Simulation summary

* Hg$_3$Mg$_3$SeS$_5$ (P31m): r²SCAN (remark: doubtful: it includes the strain energy of another functional's geometry) excess enthalpy over a mechanical mixture of P3m1 HgMgS$_2$ and P3m1 HgMgSe$_2$ -2.913 meV atom⁻¹
* Hg$_3$Mg$_3$Se$_4$S$_2$ (Cm): PBE+D3(BJ) (remark: doubtful: it includes the strain energy of another functional's geometry) excess enthalpy over a mechanical mixture of P3m1 HgMgS$_2$ and P3m1 HgMgSe$_2$ 1.241 meV atom⁻¹